Q: What does PBEsol on HSE06 geometries give for the B(C)–O(C) complex in 4H-carborundum [P63mc, #186] (4H polytype, charge 0, spin 1/2, on the hexagonal site of C and the quasi-cubic site of C, about Cs symmetry, nucleus: Si with 4 C at 1.88 to 1.89 Å, 2.91 Å from the atom with the most spin)?
A: The Voronoi spin population of the atom is 0.029 electrons.

Task: estimate the DD-PBE0 on HSE06 geometries result for Cu on Si's site in α-quartz SiO2 [P3221] (charge +1, spin 2, about C2 symmetry, nucleus: Si with 4 O at 1.59 to 1.69 Å, 3.36 Å from the atom with the most spin, mean of 2 alike) (remark: a lower, rearranged state exists).
Answer: Voronoi spin population of the atom -0.007 electrons

Q: What does DD-PBE0 on HSE06 geometries give for a vacancy of Si in Si2N2O [Cmc21] (charge -3, spin 1/2, about C1 symmetry, nucleus: Si with 3 N at 1.63 to 1.77 Å and 1 O at 1.65 Å, 3.01 Å from the atom with the most spin)?
A: The Voronoi spin population of the atom is -0.004 electrons.

Task: estimate the r2SCAN on HSE06 geometries result for a Cu(Si) center in elemental silicon (charge 0, spin 1/2, about Cs symmetry, nucleus: Si with 3 Si at 2.34 to 2.37 Å and 1 Cu at 2.37 Å, with the most spin, mean of 2 alike) (remark: not the lowest state that a search found; not HSE06's ground state; may be spin-contaminated; sensitive to the k-mesh).
Answer: Voronoi spin population of the atom 0.172 electrons

Task: estimate the PBEsol on HSE06 geometries result for an Au(Si) center in β-trisilicon tetranitride (charge 0, spin 1/2, about C1 symmetry, nucleus: Si with 4 N at 1.69 to 1.74 Å, 1.69 Å from the atom with the most spin, the higher in isotropic coupling's size of 2 such) (remark: the ground state is unsure).
Answer: Voronoi spin population of the atom 0.005 electrons

Task: estimate the r2SCAN on HSE06 geometries result for the F(O)–V(O) complex in monoclinic zirconium oxide (charge 0, spin 1/2, on the O site with 4 Zr at a mean 2.21 Å and the O site with 3 Zr at a mean 2.09 Å, about C1 symmetry, nucleus: F with 3 Zr at 2.14 to 2.27 Å, part of the defect, 2.23 Å from the atom with the most spin).
Answer: Voronoi spin population of the atom 0.040 electrons

Q: What does PBEsol on HSE06 geometries give for a N(O) center in m-hafnium dioxide (charge 0, spin 1/2, on the O site with 3 Hf at a mean 2.08 Å, about C1 symmetry, nucleus: Hf with 6 O at 2.03 to 2.25 Å and 1 N at 2.18 Å, 2.18 Å from the atom with the most spin) (remark: this charge is never the stable one)?
A: The Voronoi spin population of the atom is -0.005 electrons.

Q: What does PBEsol on HSE06 geometries give for a Si(N) center in aluminium nitride (charge +1, spin 1, about Cs symmetry, nucleus: Si with 4 Al at 2.26 to 2.41 Å, part of the defect and with the most spin)?
A: The Voronoi spin population of the atom is 0.889 electrons.

Task: estimate the PBEsol on HSE06 geometries result for the F(O)–V(Ga) complex in β-gallia [C2/m, #12] (charge -1, spin 1/2, on the Ga site with 4 O at a mean 1.84 Å and the O site with 3 Ga at a mean 1.91 Å, about Cs symmetry, nucleus: F with 2 Ga at 1.95 to 1.96 Å, part of the defect, 6.31 Å from the atom with the most spin).
Answer: Voronoi spin population of the atom 0.000 electrons

Q: What does HSE06 give for the V(Ge)–F(i) complex in germanium (at the measured lattice, charge -2, spin 1/2, about C1 symmetry, nucleus: F with 1 Ge at 1.80 Å, part of the defect, 2.6 Å from the atom with the most spin) (remark: probably depends on the cell's size; sensitive to the k-mesh)?
A: The Voronoi spin population of the atom is 0.024 electrons and the Np↑ − Np↓ in the atom's PAW sphere is 0.010 electrons.

Q: What does HSE06 give for a V(O) center in zircon-type hafnium(IV) silicate (charge +1, spin 1/2, about Cs symmetry, nucleus: Hf with 7 O at 2.06 to 2.22 Å, 3.12 Å from the atom with the most spin) (remark: this charge is never the stable one)?
A: The Voronoi spin population of the atom is 0.037 electrons, the Np↑ − Np↓ in the atom's PAW sphere is 0.001 electrons and the Nd↑ − Nd↓ in the atom's PAW sphere is 0.016 electrons.

Q: What does PBEsol on HSE06 geometries give for an Al(Sn) center in tetragonal rutile tin(IV) oxide (charge 0, spin 1/2, about C2v symmetry, nucleus: Sn with 6 O at 2.06 to 2.09 Å, 4.14 Å from the atom with the most spin, mean of 4 alike)?
A: The Voronoi spin population of the atom is -0.001 electrons.

Q: What does r2SCAN on HSE06 geometries give for a V(Hf) center in ordered Hf0.5Zr0.5O2 [Pc, #7] (polar orthorhombic phase, Hf and Zr in alternate (001) planes, charge -1, spin 1/2, about C1 symmetry, nucleus: Zr with 7 O at 2.04 to 2.29 Å, 5.12 Å from the atom with the most spin) (remark: the state is in doubt)?
A: The Voronoi spin population of the atom is 0.000 electrons.

Q: What does r2SCAN on HSE06 geometries give for a V(In) center in indium monophosphide (charge 0, spin 1/2, about Cs symmetry, nucleus: In with 3 P at 2.59 to 2.60 Å, with the most spin) (remark: a lower, rearranged state exists; the state is in doubt)?
A: The Voronoi spin population of the atom is 0.357 electrons.

Q: What does PBEsol on HSE06 geometries give for a V(Ge) center in rutile germanium oxide [P42/mnm, #136] (charge 0, spin 1, about Cs symmetry, nucleus: Ge with 6 O at 1.78 to 2.13 Å, 2.83 Å from the atom with the most spin) (remark: a lower, rearranged state exists; the state is in doubt; the ground state is unsure)?
A: The Voronoi spin population of the atom is 0.015 electrons.

Q: What does r2SCAN on HSE06 geometries give for a V(As) center in gallium monoarsenide (charge +2, spin 1/2, about C3v symmetry, nucleus: Ga with 3 As at 2.40 Å, 4.5 Å from the atom with the most spin) (remark: this charge is never the stable one)?
A: The Voronoi spin population of the atom is 0.093 electrons.